DFT results

PW91 gives triclinic Ti₂ZrHfS₈ (P1, No. 1) (remark: doubtful) a CBM effective mass of 2.00 mₑ.
GLLB-SC predicts that monoclinic Bi₄Se₃SI₄ (Pm, No. 6) has a CBM effective mass of 0.39 mₑ.
DFT (LDA) gives rhombohedral GaAlIn₂S₆ (R3, No. 146) a CBM effective mass of 0.10 mₑ.
DFT-r2SCAN gives monoclinic Sc₂GeSiO₇ (Cm, No. 8) a CBM effective mass of 2.27 mₑ.